r2SCAN meta-GGA predicts that LaNpSn6 (P4/mmm) has an enthalpy of formation of -0.47 eV per atom.

r2SCAN meta-GGA predicts that LiNa₄O₆Os (C2/m, #12) has an enthalpy of formation of -1.66 eV per atom.

r2SCAN meta-GGA predicts that Mo₂V₅W (Pbam, #55) has an enthalpy of formation of -0.02 eV per atom.

r2SCAN meta-GGA predicts that Au₁₄MgZn (P4/mmm, #123) has an enthalpy of formation of -0.13 eV per atom.

r2SCAN+U gives Ba₄Cu₃O₉Sn (Pm3̄n, #223) an enthalpy of formation of -2.07 eV per atom.

r2SCAN+U gives CaCuF₆Rb₂ (P4/mmm, #123) an enthalpy of formation of -3.06 eV per atom.

r2SCAN meta-GGA gives GeLa₂Si₂ (Cmcm, #63) an enthalpy of formation of -0.80 eV per atom.

r2SCAN meta-GGA gives B₃Rh₄Zn (Pmmm, #47) an enthalpy of formation of -0.41 eV per atom.

r2SCAN meta-GGA predicts that B2 CdY (Pm3̄m, #221) has an enthalpy of formation of -0.40 eV per atom.

r2SCAN+rVV10 gives Fr₂Po₂Pt (Immm, #71) an enthalpy of formation of -0.74 eV per atom.

r2SCAN+rVV10 predicts that Br₈H₂KRe (P1̄, #2) has an enthalpy of formation of -0.58 eV per atom.

r2SCAN meta-GGA gives Cu₂InSn (Pmm2, #25) an enthalpy of formation of 0.03 eV per atom.

r2SCAN meta-GGA gives FrO₄Rb (C2/m, #12) an enthalpy of formation of -0.91 eV per atom.

r2SCAN meta-GGA gives CoIn₂Y₅ (Pbam, #55) an enthalpy of formation of -0.37 eV per atom.

r2SCAN+U predicts that CoK₄O₈P₂ (C2/m, #12) has an enthalpy of formation of -2.37 eV per atom.

r2SCAN meta-GGA predicts that CsK2Mg3H9 (R-3m) has an enthalpy of formation of -0.32 eV per atom.

r2SCAN+rVV10 gives AgTe₂Tm (P3̄m1, #164) an enthalpy of formation of -1.05 eV per atom.

r2SCAN meta-GGA gives Pd3BiTe (P2/m) an enthalpy of formation of -0.25 eV per atom.

r2SCAN meta-GGA gives Al₂Au₃Zn₂ (C2/m, #12) an enthalpy of formation of -0.31 eV per atom.

r2SCAN meta-GGA predicts that LaMn₂Si₃ (Cmcm, #63) has an enthalpy of formation of -0.48 eV per atom.

r2SCAN meta-GGA gives F₈Li₂NaPb (P2/m, #10) an enthalpy of formation of -2.42 eV per atom.

r2SCAN+rVV10 predicts that O₈Re₂Yb (P3̄m1, #164) has an enthalpy of formation of -2.18 eV per atom.

r2SCAN meta-GGA gives N₃RuSr₃ (P6₃/m, #176) an enthalpy of formation of -0.72 eV per atom.

r2SCAN meta-GGA predicts that Au₂CaPd₅ (I4/mmm, #139) has an enthalpy of formation of -0.37 eV per atom.